DFT results

Compound	Symmetry	Functional	Magnetization [T]
AuIrF6	P-1, No. 2	r²SCAN+rVV10	0.21
CaMg30VO32	P4/mmm, No. 123	r²SCAN+U	0.058
La3Mo2O10	P1, No. 1	r²SCAN+U	0.054
Sc3TiO6	P-1, No. 2	r²SCAN+U	0.10